{"formula": "HfTeHI", "sg": "R3m", "case": "nanosheet, 1L", "xc": "SCAN", "remark": "doubtful", "electron affinity χ [eV]": 2.45}
{"formula": "Nb₂CoAl₃", "sg": "P6₃/mmc", "case": "(101̄0)-oriented surface, 13.3 Å thick", "xc": "WC", "remark": "doubtful: it includes the strain energy of another functional's geometry", "surface formation energy [J/m^2]": 2.23}
{"formula": "Sr₂AgSbO₆", "sg": "I4/m", "xc": "r²SCAN", "stiffness matrix element C44 [GPa]": 2.53, "Poisson's ratio (Hill)": 0.409}
{"formula": "tantalum pentoxide", "sg": "Cmmm", "case": "antimony-for-tantalum substitution, 1 out of 8", "xc": "LDA", "remark": "doubtful: it includes the strain energy of another functional's geometry", "ΔE_sub [eV]": 5.34}
{"formula": "TiV₂Ir", "sg": "F4̄3m", "case": "(110)-oriented surface, 6.4 Å thick", "xc": "r2SCAN+D3(BJ)-ATM+SOC", "vacuum work function [eV]": 4.56}
{"formula": "TiNiAl2", "sg": "Cmcm", "case": "(001) surface, 15.6 Å film", "xc": "mBEEF", "vacuum work function [eV]": 4.19}
{"formula": "Cd₂ZnSSe₂", "sg": "Cmc2₁", "case": "gallium-for-zinc substitution, 1 out of 6", "xc": "MS-PBEl", "remark": "doubtful: it includes the strain energy of another functional's geometry", "ΔE_sub [eV]": 1.18}
{"formula": "Mg4Pt2PdAu", "sg": "R-3m", "case": "Cu substituting for Pt, 1 in 8", "xc": "rev-vdW-DF2", "remark": "doubtful: it includes the strain energy of another functional's geometry", "ΔE_sub [eV]": 1.35}
{"formula": "Nb₅Ni", "case": "film with its surfaces parallel to the (010) planes, ~13 Å thick ({110} of the parent cubic lattice), outermost Nb replaced by V", "xc": "HISS+SOC", "computed band gap E_g [eV]": 0.00}
{"formula": "ReOF₂", "sg": "C2/m", "xc": "r²SCAN", "D(E) averaged from about 0.2 eV below to about 0.2 eV above E_F [states/eV per atom]": 0.186}
{"formula": "double perovskite Sr2AlTaO6", "sg": "Fm-3m", "case": "Bi substituting for Ta, 1 in 4", "xc": "HSE", "computed maximum bandgap in the neighbourhood of the Fermi energy [eV]": 3.874, "computed energy separation between the highest filled and lowest empty states [eV]": 3.874}
{"formula": "BeGePAs", "sg": "Cc", "case": "carbon-for-phosphorus substitution, 1 out of 8", "xc": "HSE", "remark": "doubtful: it includes the strain energy of another functional's geometry", "ΔE_sub [eV]": 2.93}